Q: What does GGA-PBEsol give for an atomically thin sheet of GeGaSbSe<sub>4</sub>?
A: The ionization energy is 5.16 eV.

Task: estimate the GGA-PBE result for IrRu3O8 [Cmmm].
Answer: volume 10.7 Å³ per atom

Task: estimate the PW91 result for HfZrN<sub>2</sub> [P-6m2, No. 187].
Answer: volume 11.9 Å³ per atom

Task: estimate the PBE+D3(BJ) result for TiVS2Se2 [P3m1] (remark: doubtful).
Answer: density of states within about 0.2 eV of the Fermi level 0.303 states/eV per atom and spin polarisation near the Fermi level -33.45 %

Task: estimate the r²SCAN result for a sheet of NbTe2.
Answer: mean distance to the nearest neighbour 2.811 Å, height between the outermost atoms 3.637 Å, lattice constant a 3.712 Å and mean distance from the Te site to its 3 nearest neighbours 2.811 Å

Task: estimate the SCAN result for PbTiS<sub>3</sub> [Pm-3m, No. 221].
Answer: calculated band gap 0.00 eV

Q: What does GGA-PBEsol give for K<sub>2</sub>PbCuBr<sub>6</sub> [Fm-3m, No. 225] (remark: doubtful)?
A: The density of states within about 0.2 eV of the Fermi level is 0.184 states/eV per atom.

Task: estimate the GW (G0W0 from PBE) result for GaN (+2.4% biaxial strain in the (11-20) plane, other dimensions held).
Answer: calculated band gap 2.31 eV
When unstrained GaN (2H, P63mc) is measured, the band gap is 3.44 eV (direct).

Task: estimate the GGA-PBE result for ScInO3 [R32].
Answer: hole mass (harmonic mean over directions) 1.429 m_e

Task: estimate the PET-OMAD-S (machine-learned potential) result for GaInAs<sub>2</sub> [P3m1, No. 156] (on the lattice of GaInP2) (remark: without LO-TO splitting).
Answer: highest zone-center phonon 287 cm⁻¹

Q: What does PW91 give for an atomically thin sheet of GeSSe (remark: doubtful)?
A: The work function is 5.52 eV.

Task: estimate the GGA-PBE result for CuZr [Cm].
Answer: density of states within about 0.2 eV of the Fermi level 0.992 states/eV per atom

Q: What does GGA-PBEsol give for ScGa<sub>3</sub>O<sub>6</sub> [Cm, No. 8] (+2.4% biaxial strain in the (001) plane)?
A: The volume is 10.8 Å³ per atom.

Task: estimate the GGA-PBE result for Sc<sub>2</sub>GaN<sub>3</sub> [P-3m1, No. 164] (-0.75% biaxial strain in the (0001) plane).
Answer: energy relative to the unstrained cell 1.972 meV/atom and mean in-plane stress, positive in tension -3.679 GPa

Q: What does DFT-LDA give for CdZn2Te3 [P3m1]?
A: The elastic constant C33 is 93.92 GPa and the elastic constant C44 is 18.42 GPa.

Q: What does HSE06@PBE give for Cd<sub>2</sub>SSe [P3m1, No. 156] (+1.5% uniaxial strain along [0001])?
A: The calculated smallest direct gap is 1.411 eV.

Task: estimate the GGA-PBE result for ScNbO<sub>4</sub> [P-4m2, No. 115] (at 4 GPa) (remark: doubtful).
Answer: electron effective mass 0.62 electron masses

Q: What does GGA-PBEsol give for ZrSiC<sub>2</sub> [P3m1, No. 156] (remark: doubtful)?
A: The electron effective mass is 0.59 electron masses.

Q: What does GGA-PBEsol give for In<sub>4</sub>P<sub>3</sub>As [R-3m, No. 166]?
A: The lattice constant a is 3.891 Å, the lattice constant c is 38.26 Å, the density is 6.225 g/cm³ and the mean distance to the nearest neighbour is 2.732 Å.

Task: estimate the GGA-PBE result for CeCuZn [Imm2, No. 44].
Answer: lattice constant a 4.518 Å, lattice constant b 6.701 Å, lattice constant c 7.792 Å, density 7.574 g/cm³ and mean distance to the nearest neighbour 2.758 Å

Task: estimate the DFT-LDA result for Ta2WMoSe8 [Pmm2] (+3.6% biaxial strain in the (010) plane, other dimensions held) (remark: doubtful).
Answer: density of states within about 0.4 eV of the Fermi level 0.467 states/eV per atom

Task: estimate the optB88-vdW result for Li<sub>3</sub>NbS<sub>4</sub> [P-43m, No. 215] (+2.25% biaxial strain in the (001) plane, other dimensions held).
Answer: calculated band gap 2.73 eV

Task: estimate the WC result for Fe3Cu [Cmmm] (remark: doubtful: it includes the strain energy of another functional's geometry).
Answer: formation energy 0.15 eV per atom

Task: estimate the DFT-LDA result for Mn<sub>4</sub>Ni<sub>3</sub>Pd [Im-3m, No. 229].
Answer: magnetic moment 0.00 μB per atom

Q: What does SevenNet-l3i5+D3(BJ) (machine-learned potential) give for Zn<sub>2</sub>Hg<sub>2</sub>S<sub>3</sub>Se [Pmm2, No. 25] (-0.8% uniaxial strain along [100])?
A: The energy relative to the unstrained cell is 0.214 meV/atom and the uniaxial stress, positive in tension is -0.382 GPa.

Q: What does HSE give for InAl2As3 [P3m1]?
A: The calculated band gap is 1.35 eV.

Q: What does GGA-PBE give for InAl2Sb2As [Imm2]?
A: The calculated smallest direct gap is 0.601 eV.

Q: What does GGA-PBEsol give for MnFePtNi<sub>5</sub> [Pmm2, No. 25]?
A: The magnetic moment is 1.22 μB per atom.

Q: What does SevenNet-l3i5 (machine-learned potential) give for GaAl<sub>2</sub>F<sub>9</sub> [P4/mmm, No. 123] (-0.5% uniaxial strain along [110])?
A: The volume is 12.6 Å³ per atom.

Q: What does BLYP give for LaAu<sub>2</sub>Si<sub>2</sub> [I4/mmm, No. 139]?
A: The density of states within about 0.2 eV of the Fermi level is 0.276 states/eV per atom.

Task: estimate the PBE+D3(BJ) result for ReSSe [P6<sub>3</sub>mc, No. 186] (at 2 GPa).
Answer: lattice constant a 3.102 Å, lattice constant c 12.37 Å, density 9.577 g/cm³, mean distance to the nearest neighbour 2.431 Å, shortest distance from Se to its first shell of neighbours 2.570 Å and longest distance from Se to its first shell of neighbours 2.570 Å

Q: What does GGA-PBEsol give for HgMgSnSe<sub>2</sub>S<sub>2</sub> [C2, No. 5]?
A: The hole mass (harmonic mean over directions) is 0.388 m_e.